Relaxed structures from a DFT study of Al(CH3)2Cl adsorbed on Al-terminated RuAl(100) precovered with 1.9 chd per nm²

They can include metastable forms and reference structures, such as a clean host or a free molecule. Learned potentials proposed many of the starting structures, and made any amorphous part.

A slab (Al73C20ClH30Ru54), relaxed in rev-vdW-DF2 with the first 72 atoms held:
178
Lattice="12.6974 0 0 0 12.6974 0 0 0 27.5" pbc="T T F"
Al 0 0 6
Al 4.233 0 6
Al 8.465 0 6
Al 2.116 2.116 6
Al 6.349 2.116 6
Al 10.581 2.116 6
Al 0 4.233 6
Al 4.233 4.233 6
Al 8.465 4.233 6
Al 2.116 6.349 6
Al 6.349 6.349 6
Al 10.581 6.349 6
Al 0 8.465 6
Al 4.233 8.465 6
Al 8.465 8.465 6
Al 2.116 10.581 6
Al 6.349 10.581 6
Al 10.581 10.581 6
Ru 2.116 0 7.496
Ru 6.349 0 7.496
Ru 10.581 0 7.496
Ru 0 2.116 7.496
Ru 4.233 2.116 7.496
Ru 8.465 2.116 7.496
Ru 2.116 4.233 7.496
Ru 6.349 4.233 7.496
Ru 10.581 4.233 7.496
Ru 0 6.349 7.496
Ru 4.233 6.349 7.496
Ru 8.465 6.349 7.496
Ru 2.116 8.465 7.496
Ru 6.349 8.465 7.496
Ru 10.581 8.465 7.496
Ru 0 10.581 7.496
Ru 4.233 10.581 7.496
Ru 8.465 10.581 7.496
Al 0 0 8.993
Al 4.233 0 8.993
Al 8.465 0 8.993
Al 2.116 2.116 8.993
Al 6.349 2.116 8.993
Al 10.581 2.116 8.993
Al 0 4.233 8.993
Al 4.233 4.233 8.993
Al 8.465 4.233 8.993
Al 2.116 6.349 8.993
Al 6.349 6.349 8.993
Al 10.581 6.349 8.993
Al 0 8.465 8.993
Al 4.233 8.465 8.993
Al 8.465 8.465 8.993
Al 2.116 10.581 8.993
Al 6.349 10.581 8.993
Al 10.581 10.581 8.993
Ru 2.116 0 10.489
Ru 6.349 0 10.489
Ru 10.581 0 10.489
Ru 0 2.116 10.489
Ru 4.233 2.116 10.489
Ru 8.465 2.116 10.489
Ru 2.116 4.233 10.489
Ru 6.349 4.233 10.489
Ru 10.581 4.233 10.489
Ru 0 6.349 10.489
Ru 4.233 6.349 10.489
Ru 8.465 6.349 10.489
Ru 2.116 8.465 10.489
Ru 6.349 8.465 10.489
Ru 10.581 8.465 10.489
Ru 0 10.581 10.489
Ru 4.233 10.581 10.489
Ru 8.465 10.581 10.489
Al 10.602 10.567 11.949
Al 12.693 12.696 11.94
Al 4.251 -0.001 11.981
Al 8.452 0.011 11.954
Al 2.127 2.116 11.962
Al 6.343 2.116 11.959
Al 10.583 2.152 11.975
Al 4.22 4.223 11.953
Al 8.491 4.245 11.998
Al 12.68 4.242 11.992
Al 10.567 6.322 12.011
Al 2.096 6.352 11.966
Al 6.376 6.352 11.96
Al 0.007 8.456 11.97
Al 4.233 8.467 11.97
Al 8.464 8.451 11.975
Al 2.113 10.575 11.967
Al 6.328 10.583 11.95
Ru 4.242 6.343 13.448
Ru 8.473 10.594 13.44
Ru 6.364 0.005 13.52
Ru 0.038 2.129 13.485
Ru 4.21 2.143 13.541
Ru 8.465 2.08 13.518
Ru 2.158 4.184 13.538
Ru 6.29 4.252 13.484
Ru 12.676 6.329 13.531
Ru 6.35 8.451 13.495
Ru 10.558 8.486 13.515
Ru 4.193 10.542 13.524
Ru 0.02 10.584 13.524
Ru 2.13 12.693 13.452
Ru 10.554 12.666 13.462
Ru 8.463 6.402 13.591
Ru 2.158 8.514 13.553
Ru 10.598 4.252 13.899
Al -0.001 0.009 14.7
Al 10.612 1.989 14.744
Al 8.316 4.222 14.738
Al 2.128 6.359 14.705
Al 0.02 8.467 14.739
Al 6.334 10.571 14.693
Al 6.33 2.123 14.753
Al 10.574 10.588 14.842
Al 4.228 12.677 14.833
Al 0.164 4.198 14.903
Al 6.319 6.372 14.867
Al 10.574 6.517 14.947
Al 2.134 2.009 15.001
Al 4.214 4.307 15.006
Al 4.257 8.379 15.021
Al 8.435 8.602 14.999
Al 2.117 10.675 15.044
Al 8.458 12.622 15.001
Al 10.536 4.436 16.498
H 2.288 5.767 16.648
H 0.228 0.524 16.672
H 6.547 10.181 16.671
H 10.77 7.439 16.944
C 4.546 7.874 17.034
C 2.464 11.133 17.047
C 8.805 12.245 17.016
C 2.226 1.391 17.057
C 4.281 4.908 17.068
C 5.72 6.962 17.105
C 8.541 9.298 17.058
C 9.983 11.354 17.094
C 3.653 12.026 17.094
C 3.512 0.702 17.164
C 5.566 5.589 17.189
C 10.472 6.411 17.214
C 9.836 9.983 17.163
H 4.408 1.313 17.323
Cl 12.69 3.996 17.291
H 6.715 7.376 17.297
H 4.645 11.597 17.274
H 10.979 11.778 17.264
H 9.066 0.538 17.425
H 6.458 4.977 17.359
H 10.729 9.383 17.37
C 1.02 0.537 17.478
C 3.076 5.778 17.453
H 4.811 8.836 17.507
H 2.732 10.16 17.494
C 7.344 10.173 17.47
H 2.254 2.353 17.591
H 8.302 3.467 17.565
H 4.293 3.948 17.611
H 9.456 6.486 17.63
H 8.569 8.371 17.649
H 2.46 7.835 17.725
C 9.375 3.517 17.823
C 3.384 7.238 17.826
H 0.415 11.177 17.826
C 7.666 11.627 17.848
H 6.75 12.239 17.774
C 1.337 11.783 17.876
H 9.706 2.474 17.964
H 11.171 6.162 18.032
H 0.477 1.037 18.298
H 2.522 5.303 18.28
H 6.801 9.693 18.303
H 9.456 4.024 18.8
H 3.651 7.257 18.9
H 7.962 11.639 18.914
H 1.645 11.79 18.939

A slab (Al73C20ClH30Ru54), relaxed in rev-vdW-DF2 with the first 72 atoms held:
178
Lattice="12.6974 0 0 0 12.6974 0 0 0 27.5" pbc="T T F"
Al 0 0 6
Al 4.233 0 6
Al 8.465 0 6
Al 2.116 2.116 6
Al 6.349 2.116 6
Al 10.581 2.116 6
Al 0 4.233 6
Al 4.233 4.233 6
Al 8.465 4.233 6
Al 2.116 6.349 6
Al 6.349 6.349 6
Al 10.581 6.349 6
Al 0 8.465 6
Al 4.233 8.465 6
Al 8.465 8.465 6
Al 2.116 10.581 6
Al 6.349 10.581 6
Al 10.581 10.581 6
Ru 2.116 0 7.496
Ru 6.349 0 7.496
Ru 10.581 0 7.496
Ru 0 2.116 7.496
Ru 4.233 2.116 7.496
Ru 8.465 2.116 7.496
Ru 2.116 4.233 7.496
Ru 6.349 4.233 7.496
Ru 10.581 4.233 7.496
Ru 0 6.349 7.496
Ru 4.233 6.349 7.496
Ru 8.465 6.349 7.496
Ru 2.116 8.465 7.496
Ru 6.349 8.465 7.496
Ru 10.581 8.465 7.496
Ru 0 10.581 7.496
Ru 4.233 10.581 7.496
Ru 8.465 10.581 7.496
Al 0 0 8.993
Al 4.233 0 8.993
Al 8.465 0 8.993
Al 2.116 2.116 8.993
Al 6.349 2.116 8.993
Al 10.581 2.116 8.993
Al 0 4.233 8.993
Al 4.233 4.233 8.993
Al 8.465 4.233 8.993
Al 2.116 6.349 8.993
Al 6.349 6.349 8.993
Al 10.581 6.349 8.993
Al 0 8.465 8.993
Al 4.233 8.465 8.993
Al 8.465 8.465 8.993
Al 2.116 10.581 8.993
Al 6.349 10.581 8.993
Al 10.581 10.581 8.993
Ru 2.116 0 10.489
Ru 6.349 0 10.489
Ru 10.581 0 10.489
Ru 0 2.116 10.489
Ru 4.233 2.116 10.489
Ru 8.465 2.116 10.489
Ru 2.116 4.233 10.489
Ru 6.349 4.233 10.489
Ru 10.581 4.233 10.489
Ru 0 6.349 10.489
Ru 4.233 6.349 10.489
Ru 8.465 6.349 10.489
Ru 2.116 8.465 10.489
Ru 6.349 8.465 10.489
Ru 10.581 8.465 10.489
Ru 0 10.581 10.489
Ru 4.233 10.581 10.489
Ru 8.465 10.581 10.489
Al 4.236 0.006 11.937
Al 6.363 2.096 11.949
Al 6.35 6.357 11.942
Al 8.46 8.467 11.946
Al 8.486 0.001 11.977
Al 12.674 0.024 12
Al 2.08 2.118 11.972
Al 10.611 2.115 12.039
Al 4.224 4.247 11.955
Al 8.486 4.224 11.971
Al 12.68 4.202 12.004
Al 10.581 6.321 11.967
Al 2.113 6.351 11.957
Al 4.218 8.447 11.958
Al 0.012 8.482 11.953
Al 2.107 10.574 11.964
Al 6.368 10.593 11.968
Al 10.581 10.6 12.002
Ru 6.341 4.221 13.445
Ru 10.59 8.458 13.449
Ru 4.24 10.572 13.444
Ru 4.266 2.146 13.461
Ru 8.443 2.145 13.517
Ru 2.153 4.235 13.519
Ru 4.228 6.334 13.521
Ru 8.494 6.314 13.493
Ru 12.667 6.397 13.483
Ru 2.114 8.492 13.521
Ru 6.328 8.495 13.467
Ru 0.022 10.562 13.538
Ru 8.454 10.573 13.548
Ru 2.104 12.665 13.472
Ru 6.347 12.682 13.521
Ru 10.529 4.257 13.624
Ru 10.601 12.658 13.592
Ru 12.678 2.108 13.881
Al 4.224 0.002 14.691
Al 2.24 2.086 14.736
Al 2.107 6.372 14.739
Al 6.362 6.363 14.68
Al 8.452 8.439 14.699
Al 0.017 4.385 14.756
Al 4.241 8.473 14.84
Al 8.453 12.691 14.758
Al 6.338 2.124 14.851
Al 10.413 2.099 14.934
Al 12.684 8.487 14.87
Al 0.049 12.553 14.913
Al 4.311 4.239 15.003
Al 8.334 4.26 15.016
Al 10.557 6.429 14.999
Al 10.58 10.47 15.033
Al 2.223 10.578 14.983
Al 6.279 10.57 15.009
Al 12.476 2.216 16.486
H 6.731 6.191 16.662
H 8.617 7.908 16.681
H 3.792 12.505 16.654
H 9.519 1.756 16.939
C 4.707 3.886 17.009
C 10.914 9.957 17.033
C 5.825 10.204 17.008
C 5.63 2.725 17.095
C 7.648 4.214 17.078
C 10.605 7.01 17.071
C 4.899 9.04 17.074
C 12.08 9.031 17.096
C 2.882 10.524 17.052
C 10.509 2.159 17.211
C 6.996 2.911 17.198
C 11.901 7.662 17.194
C 3.532 9.222 17.169
Cl 0.414 0.151 17.322
H 5.23 1.724 17.287
H 5.302 8.04 17.268
H 2.897 8.345 17.345
H 0.378 9.433 17.311
H 7.617 2.035 17.409
H 3.728 3.595 17.43
H 0.084 7.031 17.365
H 6.794 9.908 17.447
C 6.745 5.396 17.465
C 9.416 7.896 17.477
H 11.205 10.919 17.487
C 3.774 11.708 17.455
H 10.339 3.161 17.63
H 8.591 4.232 17.645
H 0.179 4.606 17.556
H 10.598 6.037 17.588
H 1.936 10.54 17.611
C 0.536 3.575 17.733
H 1.636 3.613 17.722
C 5.297 5.042 17.837
H 4.664 5.944 17.757
H 8.861 9.968 17.797
C 5.221 11.355 17.838
H 5.851 12.259 17.771
C 9.767 9.342 17.858
H 10.822 1.486 18.03
H 7.203 5.954 18.3
H 8.873 7.426 18.315
H 3.299 12.263 18.281
H 0.214 3.309 18.755
H 5.291 4.753 18.905
H 10.071 9.338 18.923
H 5.217 11.057 18.904

A slab (Al73C20ClH30Ru54), relaxed in rev-vdW-DF2 with the first 72 atoms held:
178
Lattice="12.6974 0 0 0 12.6974 0 0 0 27.5" pbc="T T F"
Al 0 0 6
Al 4.233 0 6
Al 8.465 0 6
Al 2.116 2.116 6
Al 6.349 2.116 6
Al 10.581 2.116 6
Al 0 4.233 6
Al 4.233 4.233 6
Al 8.465 4.233 6
Al 2.116 6.349 6
Al 6.349 6.349 6
Al 10.581 6.349 6
Al 0 8.465 6
Al 4.233 8.465 6
Al 8.465 8.465 6
Al 2.116 10.581 6
Al 6.349 10.581 6
Al 10.581 10.581 6
Ru 2.116 0 7.496
Ru 6.349 0 7.496
Ru 10.581 0 7.496
Ru 0 2.116 7.496
Ru 4.233 2.116 7.496
Ru 8.465 2.116 7.496
Ru 2.116 4.233 7.496
Ru 6.349 4.233 7.496
Ru 10.581 4.233 7.496
Ru 0 6.349 7.496
Ru 4.233 6.349 7.496
Ru 8.465 6.349 7.496
Ru 2.116 8.465 7.496
Ru 6.349 8.465 7.496
Ru 10.581 8.465 7.496
Ru 0 10.581 7.496
Ru 4.233 10.581 7.496
Ru 8.465 10.581 7.496
Al 0 0 8.993
Al 4.233 0 8.993
Al 8.465 0 8.993
Al 2.116 2.116 8.993
Al 6.349 2.116 8.993
Al 10.581 2.116 8.993
Al 0 4.233 8.993
Al 4.233 4.233 8.993
Al 8.465 4.233 8.993
Al 2.116 6.349 8.993
Al 6.349 6.349 8.993
Al 10.581 6.349 8.993
Al 0 8.465 8.993
Al 4.233 8.465 8.993
Al 8.465 8.465 8.993
Al 2.116 10.581 8.993
Al 6.349 10.581 8.993
Al 10.581 10.581 8.993
Ru 2.116 0 10.489
Ru 6.349 0 10.489
Ru 10.581 0 10.489
Ru 0 2.116 10.489
Ru 4.233 2.116 10.489
Ru 8.465 2.116 10.489
Ru 2.116 4.233 10.489
Ru 6.349 4.233 10.489
Ru 10.581 4.233 10.489
Ru 0 6.349 10.489
Ru 4.233 6.349 10.489
Ru 8.465 6.349 10.489
Ru 2.116 8.465 10.489
Ru 6.349 8.465 10.489
Ru 10.581 8.465 10.489
Ru 0 10.581 10.489
Ru 4.233 10.581 10.489
Ru 8.465 10.581 10.489
Al 10.579 6.344 11.941
Al 4.222 8.47 11.946
Al 8.485 8.478 11.943
Al 2.114 10.576 11.947
Al 8.466 0.031 12.033
Al 12.678 0.005 12.004
Al 2.098 2.128 11.955
Al 6.387 2.103 12
Al 10.562 2.097 12.01
Al -0.001 4.219 11.973
Al 4.229 4.234 11.954
Al 8.47 4.195 11.976
Al 2.135 6.336 11.959
Al 6.333 6.338 11.955
Al 12.685 8.48 11.967
Al 6.351 10.597 11.965
Al 10.58 10.602 11.973
Al 4.251 12.696 11.961
Ru 0.01 6.356 13.449
Ru 6.358 8.46 13.442
Ru 2.126 0.01 13.451
Ru 4.202 2.09 13.467
Ru 2.092 4.232 13.517
Ru 10.614 4.208 13.506
Ru 6.348 4.267 13.518
Ru 4.25 6.347 13.524
Ru 8.437 6.389 13.45
Ru 2.085 8.445 13.469
Ru 10.595 8.467 13.522
Ru 0.002 10.566 13.539
Ru 4.264 10.62 13.509
Ru 8.435 10.553 13.503
Ru 10.613 0.017 13.586
Ru 0.023 2.136 13.564
Ru 6.31 12.643 13.591
Ru 8.48 2.095 13.905
Al 4.215 4.221 14.734
Al 8.481 4.378 14.735
Al 10.578 6.343 14.69
Al 4.218 8.482 14.685
Al 2.144 10.569 14.7
Al 6.218 2.114 14.76
Al 2.112 6.357 14.838
Al 10.578 10.576 14.762
Al 2.123 2.107 14.861
Al 8.455 8.455 14.854
Al 8.446 12.521 14.902
Al 10.732 2.133 14.957
Al 0.016 4.344 14.994
Al 6.348 6.436 15.003
Al 0.007 8.396 15.008
Al 6.322 10.456 15.009
Al 0.112 12.681 14.999
Al 4.149 12.696 15.033
Al 8.627 2.105 16.516
H 10.796 5.886 16.672
H 4.389 8.841 16.675
H 1.694 10.809 16.671
H 11.624 2.145 16.942
C 3.721 0.37 17.042
C 6.731 6.862 16.995
C 0.361 7.962 17.017
C 0.769 0.083 17.069
C 2.813 1.544 17.101
C 0.095 5.01 17.061
C 1.54 7.061 17.086
C 7.88 7.81 17.066
C 6.353 9.792 17.079
C 1.443 1.375 17.186
C 10.575 2.317 17.238
C 1.388 5.691 17.165
C 7.666 9.174 17.187
H 3.222 2.544 17.292
H 2.278 5.075 17.342
H 8.886 7.428 17.272
H 2.536 7.483 17.26
Cl 8.361 12.588 17.283
H 0.835 2.263 17.376
H 7.042 5.891 17.415
H 8.526 9.826 17.369
H 4.704 0.645 17.469
C 11.594 5.884 17.471
H 0.632 8.939 17.453
C 5.192 8.868 17.471
C 1.649 11.594 17.481
H 12.509 0.091 17.615
H 10.552 3.337 17.65
H 0.118 4.078 17.645
H 6.321 10.755 17.609
H 6.488 3.101 17.695
H 4.685 6.779 17.772
C 11.919 7.338 17.848
C 5.576 7.428 17.839
H 11.003 7.951 17.778
C 7.576 3.088 17.882
H 3.703 11.036 17.855
C 3.087 11.945 17.889
H 7.894 4.14 17.98
H 10.427 1.597 18.06
H 11.054 5.41 18.31
H 4.634 9.31 18.314
H 1.163 11.032 18.298
H 7.74 2.605 18.86
H 12.217 7.346 18.913
H 5.88 7.429 18.904
H 3.065 12.275 18.946

A slab (Al73C20ClH30Ru54), relaxed in rev-vdW-DF2 with the first 72 atoms held:
178
Lattice="12.6974 0 0 0 12.6974 0 0 0 27.5" pbc="T T F"
Al 0 0 6
Al 4.233 0 6
Al 8.465 0 6
Al 2.116 2.116 6
Al 6.349 2.116 6
Al 10.581 2.116 6
Al 0 4.233 6
Al 4.233 4.233 6
Al 8.465 4.233 6
Al 2.116 6.349 6
Al 6.349 6.349 6
Al 10.581 6.349 6
Al 0 8.465 6
Al 4.233 8.465 6
Al 8.465 8.465 6
Al 2.116 10.581 6
Al 6.349 10.581 6
Al 10.581 10.581 6
Ru 2.116 0 7.496
Ru 6.349 0 7.496
Ru 10.581 0 7.496
Ru 0 2.116 7.496
Ru 4.233 2.116 7.496
Ru 8.465 2.116 7.496
Ru 2.116 4.233 7.496
Ru 6.349 4.233 7.496
Ru 10.581 4.233 7.496
Ru 0 6.349 7.496
Ru 4.233 6.349 7.496
Ru 8.465 6.349 7.496
Ru 2.116 8.465 7.496
Ru 6.349 8.465 7.496
Ru 10.581 8.465 7.496
Ru 0 10.581 7.496
Ru 4.233 10.581 7.496
Ru 8.465 10.581 7.496
Al 0 0 8.993
Al 4.233 0 8.993
Al 8.465 0 8.993
Al 2.116 2.116 8.993
Al 6.349 2.116 8.993
Al 10.581 2.116 8.993
Al 0 4.233 8.993
Al 4.233 4.233 8.993
Al 8.465 4.233 8.993
Al 2.116 6.349 8.993
Al 6.349 6.349 8.993
Al 10.581 6.349 8.993
Al 0 8.465 8.993
Al 4.233 8.465 8.993
Al 8.465 8.465 8.993
Al 2.116 10.581 8.993
Al 6.349 10.581 8.993
Al 10.581 10.581 8.993
Ru 2.116 0 10.489
Ru 6.349 0 10.489
Ru 10.581 0 10.489
Ru 0 2.116 10.489
Ru 4.233 2.116 10.489
Ru 8.465 2.116 10.489
Ru 2.116 4.233 10.489
Ru 6.349 4.233 10.489
Ru 10.581 4.233 10.489
Ru 0 6.349 10.489
Ru 4.233 6.349 10.489
Ru 8.465 6.349 10.489
Ru 2.116 8.465 10.489
Ru 6.349 8.465 10.489
Ru 10.581 8.465 10.489
Ru 0 10.581 10.489
Ru 4.233 10.581 10.489
Ru 8.465 10.581 10.489
Al 4.224 8.468 11.948
Al 0.001 0.009 11.974
Al 2.103 2.112 11.962
Al 6.341 2.114 11.964
Al 10.599 2.118 11.957
Al 4.245 4.23 11.956
Al 8.454 4.244 11.975
Al 12.695 4.23 11.973
Al 2.114 6.344 11.957
Al 6.359 6.342 11.972
Al 10.575 6.353 11.968
Al 8.484 8.465 11.989
Al 12.687 8.455 11.968
Al 2.136 10.587 11.964
Al 6.346 10.584 11.973
Al 10.56 10.579 11.957
Al 4.24 12.694 11.966
Al 8.465 12.696 11.976
Ru 10.588 0.014 13.507
Ru 4.226 2.118 13.501
Ru 8.47 2.123 13.459
Ru 2.121 4.227 13.521
Ru 10.554 4.229 13.499
Ru 4.262 6.341 13.501
Ru 2.086 8.473 13.493
Ru 6.36 8.464 13.462
Ru 10.597 8.462 13.535
Ru 0.009 10.578 13.453
Ru 4.251 10.582 13.532
Ru 8.425 10.62 13.538
Ru 2.093 12.683 13.528
Ru 12.692 2.074 13.579
Ru 6.373 4.275 13.575
Ru 8.437 6.322 13.557
Ru 0.003 6.388 13.556
Ru 6.386 12.645 13.567
Al 6.363 2.112 14.718
Al 12.676 4.237 14.739
Al 4.227 8.464 14.709
Al 10.568 10.592 14.709
Al 2.117 2.096 14.785
Al 10.551 2.117 14.811
Al 4.249 4.237 14.774
Al 10.559 6.343 14.769
Al 2.144 6.368 14.751
Al 4.238 12.692 14.754
Al 8.456 8.482 14.852
Al 2.108 10.564 14.852
Al 8.502 0.088 15.007
Al 8.453 4.165 15.023
Al 6.351 6.446 15.022
Al 12.695 8.558 15.03
Al 12.676 12.586 15.008
Al 6.348 10.482 15.058
H 6.548 1.453 16.676
H 4.431 7.957 16.674
H 10.776 11.026 16.689
C 0.363 8.986 17.033
C 8.591 0.75 17.093
C 9.895 2.899 17.132
H 10.875 3.392 17.071
C 8.682 3.73 17.052
C 6.413 7.053 17.079
C 7.868 9.097 17.108
C 1.535 9.901 17.092
C 6.688 10.007 17.057
C 0.066 11.936 17.067
H 10.771 0.939 17.239
C 9.836 1.505 17.161
C 7.707 7.726 17.194
C 1.367 11.271 17.169
H 2.534 9.492 17.278
H 8.863 9.511 17.306
H 2.248 11.899 17.341
H 8.592 7.105 17.371
C 7.335 1.547 17.475
H 8.887 4.712 17.513
C 5.216 7.928 17.486
H 0.647 8.006 17.459
H 6.967 10.976 17.51
C 11.577 11.049 17.486
H 0.092 0.182 17.634
H 6.429 6.094 17.62
H 8.673 12.499 17.647
H 0.245 2.405 17.69
H 6.581 3.572 17.651
C 7.534 3.039 17.813
H 11.015 8.977 17.821
H 4.642 9.991 17.847
C 5.555 9.372 17.89
C 11.924 9.601 17.873
H 6.83 1.052 18.325
H 4.655 7.439 18.302
H 11.031 11.522 18.321
C 0.149 2.674 18.758
H 7.749 3.122 18.895
H 0.605 3.67 18.879
H 12.234 9.606 18.935
H 5.868 9.354 18.951
H 0.765 1.957 19.325
Al 10.976 2.708 19.402
Cl 10.326 4.698 19.954
H 10.449 0.263 20.078
H 9.033 1.299 20.366
C 10.132 1.262 20.42
H 10.405 1.341 21.486

A slab (Al73C20ClH30Ru54), relaxed in rev-vdW-DF2 with the first 72 atoms held:
178
Lattice="12.6974 0 0 0 12.6974 0 0 0 32.5" pbc="T T F"
Al 0 0 6
Al 4.233 0 6
Al 8.465 0 6
Al 2.116 2.116 6
Al 6.349 2.116 6
Al 10.581 2.116 6
Al 0 4.233 6
Al 4.233 4.233 6
Al 8.465 4.233 6
Al 2.116 6.349 6
Al 6.349 6.349 6
Al 10.581 6.349 6
Al 0 8.465 6
Al 4.233 8.465 6
Al 8.465 8.465 6
Al 2.116 10.581 6
Al 6.349 10.581 6
Al 10.581 10.581 6
Ru 2.116 0 7.496
Ru 6.349 0 7.496
Ru 10.581 0 7.496
Ru 0 2.116 7.496
Ru 4.233 2.116 7.496
Ru 8.465 2.116 7.496
Ru 2.116 4.233 7.496
Ru 6.349 4.233 7.496
Ru 10.581 4.233 7.496
Ru 0 6.349 7.496
Ru 4.233 6.349 7.496
Ru 8.465 6.349 7.496
Ru 2.116 8.465 7.496
Ru 6.349 8.465 7.496
Ru 10.581 8.465 7.496
Ru 0 10.581 7.496
Ru 4.233 10.581 7.496
Ru 8.465 10.581 7.496
Al 0 0 8.993
Al 4.233 0 8.993
Al 8.465 0 8.993
Al 2.116 2.116 8.993
Al 6.349 2.116 8.993
Al 10.581 2.116 8.993
Al 0 4.233 8.993
Al 4.233 4.233 8.993
Al 8.465 4.233 8.993
Al 2.116 6.349 8.993
Al 6.349 6.349 8.993
Al 10.581 6.349 8.993
Al 0 8.465 8.993
Al 4.233 8.465 8.993
Al 8.465 8.465 8.993
Al 2.116 10.581 8.993
Al 6.349 10.581 8.993
Al 10.581 10.581 8.993
Ru 2.116 0 10.489
Ru 6.349 0 10.489
Ru 10.581 0 10.489
Ru 0 2.116 10.489
Ru 4.233 2.116 10.489
Ru 8.465 2.116 10.489
Ru 2.116 4.233 10.489
Ru 6.349 4.233 10.489
Ru 10.581 4.233 10.489
Ru 0 6.349 10.489
Ru 4.233 6.349 10.489
Ru 8.465 6.349 10.489
Ru 2.116 8.465 10.489
Ru 6.349 8.465 10.489
Ru 10.581 8.465 10.489
Ru 0 10.581 10.489
Ru 4.233 10.581 10.489
Ru 8.465 10.581 10.489
Al 10.571 6.354 11.944
Al 4.251 0.002 11.971
Al 12.688 0.002 11.998
Al 2.107 2.129 11.967
Al 6.353 2.107 11.978
Al 10.593 2.102 11.965
Al 0.005 4.218 11.972
Al 4.231 4.23 11.966
Al 8.462 4.227 11.954
Al 2.135 6.335 11.964
Al 6.337 6.341 11.969
Al 4.225 8.471 11.952
Al 8.482 8.473 11.964
Al 12.684 8.478 11.971
Al 2.116 10.577 11.953
Al 6.354 10.598 11.976
Al 10.577 10.591 11.972
Al 8.457 12.692 11.985
Ru 2.122 0.011 13.459
Ru 4.225 2.09 13.497
Ru 8.469 2.112 13.518
Ru 2.087 4.231 13.531
Ru 10.606 4.224 13.495
Ru 0.007 6.349 13.455
Ru 4.25 6.347 13.536
Ru 8.434 6.359 13.489
Ru 2.082 8.445 13.476
Ru 6.359 8.468 13.46
Ru 10.594 8.472 13.531
Ru 4.268 10.625 13.528
Ru 8.437 10.569 13.533
Ru 10.618 0.002 13.563
Ru 0.017 2.133 13.57
Ru 6.354 4.27 13.554
Ru 12.694 10.564 13.552
Ru 6.303 12.654 13.632
Al 4.211 4.217 14.744
Al 8.493 4.254 14.749
Al 10.575 6.352 14.697
Al 4.215 8.484 14.694
Al 2.14 10.568 14.707
Al 6.332 2.125 14.762
Al 10.599 2.128 14.787
Al 2.104 6.356 14.846
Al 10.573 10.572 14.783
Al 8.467 12.68 14.777
Al 2.132 2.109 14.862
Al 8.458 8.444 14.857
Al 12.693 4.324 14.999
Al 6.351 6.445 15.026
Al 0.005 8.387 15.021
Al 6.335 10.47 15.035
Al 0.104 12.683 14.993
Al 4.127 0.01 15.059
H 10.752 5.879 16.657
H 4.431 8.879 16.704
H 1.662 10.801 16.689
C 6.742 6.875 17.023
C 0.342 7.924 17.029
C 0.704 0.06 17.066
C 3.643 0.402 17.058
C 2.706 1.563 17.098
C 0.036 4.974 17.065
C 1.509 7.005 17.1
C 7.899 7.815 17.084
C 6.399 9.819 17.099
C 1.338 1.363 17.186
C 1.336 5.636 17.185
C 7.706 9.181 17.2
H 0.691 2.233 17.327
H 3.093 2.569 17.302
H 2.51 7.412 17.283
H 8.904 7.424 17.277
H 2.217 5.007 17.356
H 7.051 5.898 17.441
H 8.578 9.82 17.375
H 4.612 0.705 17.497
C 11.542 5.862 17.461
H 0.62 8.893 17.478
C 5.229 8.907 17.502
C 1.596 11.588 17.493
H 12.416 0.04 17.557
H 0.032 4.032 17.635
H 6.385 10.78 17.64
H 4.702 6.828 17.824
C 11.885 7.31 17.847
H 10.98 7.936 17.777
C 5.603 7.464 17.876
H 3.656 11.075 17.896
C 3.023 11.974 17.912
H 10.983 5.386 18.287
H 4.676 9.358 18.343
H 1.107 11.024 18.307
H 12.176 7.31 18.916
H 5.92 7.47 18.937
H 2.981 12.315 18.966
Cl 10.814 10.756 19.094
H 0.518 0.504 20.015
Al 11.032 12.087 20.755
C 0.091 0.199 20.983
H 8.575 12.608 21.212
H 0.798 12.174 21.425
H 0.064 1.078 21.644
C 9.436 12.34 21.843
H 9.164 11.406 22.361
H 9.562 0.425 22.605
